Compound	Case	Theory	Remark	log10 of the relative uptake rate on Co(0001) versus SiO2 at 150 °C	log10 of the relative uptake rate on Co(0001) versus SiO2 at 250 °C	log10 of the relative uptake rate on Co(0001) versus SiO2 at 350 °C
clean Co(0001) vs. amorphous SiO2 with 4.1 OH/nm²	initial uptake of bis(cyclopentadienyl)cobalt after the inhibitor bis(dimethylamino)dimethylsilane (100 Pa; a layer with a one-molecule gap in each cell wherever it stays, which leaves Co(0001) with none), precursor pressure of 10 Pa	transition-state theory on r²SCAN+rVV10 (no better than guessing on published processes)	this method missed its lab check on sticking probabilities; first steps on ideal surfaces, not a film's selectivity; one patch of a glass that a learned potential made; the slab has a lower form; this approach missed its lab check on selectivity; uptake on Co(0001) may be too high; uptake on SiO2 is rough	14.3	12.5	11.3